With DFT-HSE06, we obtain for AgBa4 (Pm-3m, cubic) a volume of 60.6 Å³ per atom.